orthorhombic Cs2CdI2Br2 (Ama2, orthorhombic) by r2SCAN+rVV10 => magnetic moment 0.00 μB per atom